r2SCAN+U and HSE06 gives Ba3MnSn2O9 (No. 164) an optical permittivity ε_opt of 5.07, an ionic contribution to the dielectric constant of 17.1, a refractive index of 2.25, a birefringence of 0.019, a below-bandgap Fresnel reflectance of 0.148 and an electronic polarisability of 27.5 Å³ per formula unit.
HSE06 + SOC predicts that n-type carriers in half-Heusler NbIrSn has a (PF/τ)_max (300 K) of 7.4 ×10¹⁰ W/(m K² s), a (PF/τ)_max (600 K) of 20 ×10¹⁰ W/(m K² s) and a (PF/τ)_max (900 K) of 45 ×10¹⁰ W/(m K² s).
DFT-r2SCAN gives delta1-LiZnPO4 (remark: signs depend on the cell's orientation) an ionic Pockels coefficient r23 of -0.58 pm/V, an ionic Pockels coefficient r51 of 0.52 pm/V, an ionic Pockels coefficient r42 of -0.40 pm/V, an ionic Pockels coefficient r13 of 0.44 pm/V and an ionic Pockels coefficient r33 of -0.03 pm/V.
r2SCAN + SOC predicts that electrons in BiScO4 (Cmmm) (remark: The undoped crystal's own electrons and holes change the coefficient by 10 μV/K or more up to 10¹⁸ per cm³ at 900 K, and the second set's often at heavier doping and lower temperature too. Those values hang on the gap, and on giving electrons and holes the same relaxation time. r2SCAN usually makes a gap too narrow. HSE06 gives these bands a gap of 1.80 eV) has a peak τ-scaled power factor σS²/τ at 600 K under the constraint abs(S) ≥ 100 μV K⁻¹ of 5.9 ×10¹⁰ W/(m K² s) and a peak τ-scaled power factor σS²/τ at 900 K under the constraint abs(S) ≥ 100 μV K⁻¹ of 13 ×10¹⁰ W/(m K² s).
DFT-r2SCAN predicts that MnPdTiSe4 (No. 8) (at 300 K) has a median phonon mean free path for heat conduction of 6.9 nm, a median group velocity of heat-carrying phonons of 1.8 km s⁻¹ and a median lifetime of the phonons responsible for heat conduction of 3.4 ps.
r2SCAN + SOC predicts that n-type carriers in YAgW2O8 (No. 12) has a (PF/τ)_max (300 K) of 11 ×10¹⁰ W/(m K² s), a (PF/τ)_max (600 K) of 11 ×10¹⁰ W/(m K² s) and a (PF/τ)_max (900 K) of 11 ×10¹⁰ W/(m K² s).
HSE06 + SOC gives n-type carriers in BaSnF6 (No. 148) a (PF/τ)_max (300 K) of 3.2 ×10¹⁰ W/(m K² s), a (PF/τ)_max (600 K) of 8.8 ×10¹⁰ W/(m K² s) and a (PF/τ)_max (900 K) of 15 ×10¹⁰ W/(m K² s).
DFT-r2SCAN predicts that CaAl2O4 (P21/c) (at 300 K) has a wavenumber below which modes carry 50% of the heat in a polycrystal with 100 nm grains of 82 cm-1 and a wavenumber below which modes carry 90% of the heat in a polycrystal with 100 nm grains of 372 cm-1.
DFT-r2SCAN predicts that AgV2O6 (P-1) (at 300 K) has a lattice thermal conductivity along the a axis of 7.2 W m⁻¹ K⁻¹, a LTC along the b-axis of 5.5 W m⁻¹ K⁻¹ and a κ_lat (c axis) of 5.1 W m⁻¹ K⁻¹.
DFT-HSE06 predicts that Na3RuH7 (P42/mnm) has an optical permittivity ε_opt of 3.14, a refractive index of 1.77, a birefringence of 0.023, a below-bandgap Fresnel reflectance of 0.078 and an electronic polarisability of 11.7 Å³ per formula unit.
DFT-r2SCAN gives Ca2ZrSi4O12 (P21/m) a Fröhlich α (electrons) of 3.60, an electron polaron binding energy of 241 meV, a polaron effective mass m*p (electron) of 1.9 m₀, a Fröhlich coupling constant α for holes of 9.51 and an average ħω_LO of 63 meV.
DFT-r2SCAN gives Ti5Ge4 (No. 62) (at 300 K) (remark: metallic, and in good metals electrons carry most of the heat; the lattice part leaves out scattering by electrons, so may be too high) a κe at room temperature (Wiedemann–Franz, PBEsol) of 6.9 W m⁻¹ K⁻¹, an intragrain lattice thermal conductivity along a for a grain size of 100 nm of 4.0 W m⁻¹ K⁻¹, a lattice thermal conductivity along the b axis within a single 100 nm grain of 3.1 W m⁻¹ K⁻¹ and an intragrain lattice thermal conductivity along c for a grain size of 100 nm of 3.7 W m⁻¹ K⁻¹.
DFT-r2SCAN gives Ga2SnF8 (No. 164) (remark: has imaginary modes; without LO-TO splitting) a highest-frequency Γ mode without LO–TO splitting of 595 cm-1.
r2SCAN+rVV10 gives CsMnAs (No. 129) a u_rms of Cs along c at 298 K of 0.123 angstrom, a √⟨u_⊥c²⟩ of Cs at 298 K of 0.130 angstrom, a u_rms of Mn along c at 298 K of 0.113 angstrom, a √⟨u_⊥c²⟩ of Mn at 298 K of 0.099 angstrom, a u_rms of As along c at 298 K of 0.115 angstrom and a √⟨u_⊥c²⟩ of As at 298 K of 0.095 angstrom.
DFT-r2SCAN predicts that SrRh4As2 (No. 136) has a Tc (μ* = 0.10) of 0.25 K and a Tc (μ* = 0.16) of 0.00 K.
HSE06 + SOC predicts that valence-band holes in SrCa6O(PO4)4 (No. 166) (remark: The holes are so heavy that they may hop rather than move in bands, which the calculation assumes) has a (PF/τ)_max (300 K) of 7.8 ×10¹⁰ W/(m K² s), a (PF/τ)_max (600 K) of 6.7 ×10¹⁰ W/(m K² s) and a (PF/τ)_max (900 K) of 5.5 ×10¹⁰ W/(m K² s).
r2SCAN + SOC gives Cu3AsSe3S (No. 8) (remark: The undoped crystal's own electrons and holes change the coefficient by 10 μV/K or more up to 10²¹ per cm³ at 300 K, up to 10²¹ at 600 K and up to 10²¹ at 900 K, and the second set's often at heavier doping and lower temperature too. Those values hang on the overlap, and on giving electrons and holes the same relaxation time. r2SCAN can close a real gap. HSE06 gives these bands no gap) a Seebeck coefficient at zero doping and T = 300 K of 26 μV/K, a Seebeck coefficient at zero doping and T = 600 K of 40 μV/K and a Seebeck coefficient at zero doping and T = 900 K of 47 μV/K.
r2SCAN+rVV10 predicts that Ag2SiSe3 (No. 9) has a Si–Se nearest-neighbor distance of 2.23 angstrom and an Ag–Se nearest-neighbor distance of 2.55 angstrom.
DFT-r2SCAN predicts that LiSi2N3 (No. 36) (at 600 K) has a wavenumber below which modes carry 50% of the heat in a polycrystal with 100 nm grains of 188 cm-1 and a wavenumber below which modes carry 90% of the heat in a polycrystal with 100 nm grains of 462 cm-1.
DFT-r2SCAN predicts that LiSr3As2H (No. 62) (at 600 K) has a wavenumber below which modes carry 50% of the heat in a polycrystal with 100 nm grains of 56 cm-1 and a wavenumber below which modes carry 90% of the heat in a polycrystal with 100 nm grains of 114 cm-1.
DFT-r2SCAN gives MgB2O4 (C2/c) a B–O nearest-neighbor distance of 1.44 angstrom and a Mg–O nearest-neighbor distance of 2.04 angstrom.
DFT-r2SCAN predicts that BeZnSi2As4 (No. 82) has a peak electromechanical coupling k² of the shear thickness mode of 0.3 %, a max. e31,f (clamped film) of 0.15 C m⁻² and a highest piezoelectric harvester figure of merit of 0.2 GPa.
DFT-r2SCAN gives Cu3Mo2O10 (P21/c) (remark: without LO-TO splitting) a highest-frequency Γ mode without LO–TO splitting of 976 cm-1.
r2SCAN + SOC gives valence-band holes in CuScZrS4 (No. 74) (remark: The undoped crystal's own electrons and holes change the coefficient by 10 μV/K or more up to 10¹⁹ per cm³ at 300 K, up to 10²⁰ at 600 K and up to 10²⁰ at 900 K, and the second set's often at heavier doping and lower temperature too. Those values, of which some even have their sign reversed, hang on the gap, and on giving electrons and holes the same relaxation time. r2SCAN usually makes a gap too narrow. HSE06 gives these bands a gap of 0.74 eV) a (PF/τ)_max (300 K) of 11 ×10¹⁰ W/(m K² s), a (PF/τ)_max (600 K) of 29 ×10¹⁰ W/(m K² s) and a (PF/τ)_max (900 K) of 44 ×10¹⁰ W/(m K² s).